Calculated properties

When the uranium zirconium nitride UZr$_3$N$_4$ (P2/c) is calculated with r²SCAN, the Fermi-level DOS projected onto U 6d orbitals (per eV per U atom) is 0.24, the Fermi-level DOS projected onto U 5f orbitals (per eV per U atom) is 1.97, the Fermi-level DOS projected onto Zr 4d orbitals (per eV per Zr atom) is 0.49 and the Fermi-level DOS projected onto N 2p orbitals (per eV per N atom) is 0.085. We ran r²SCAN on BaLa$_2$(Te$_3$O$_8$)(TeO$_3$)$_2$ (C2/c) and found that its first-neighbor distance r(Te–O) is 1.85 Å, its first-neighbor distance r(La–O) is 2.41 Å and its first-neighbor distance r(Ba–O) is 2.75 Å.